crystal; system; functional; shortest Ru-Ru distance within the cluster [Å]; shortest distance to a surface O atom [Å]; net Bader charge on the cluster [e]; net Hirshfeld spin moment on the cluster [μB]; adhesion energy against the free cluster frozen in this shape (positive if bound) [eV]
a 2-atom Ru cluster on hydroxylated monoclinic HfO2(-111), with 2.3 terminal OH and 2.3 bridging OH per nm²; lowest heaped or upright form; r2SCAN+rVV10; 2.25; 2.07; 0.13; 3.9; 2.73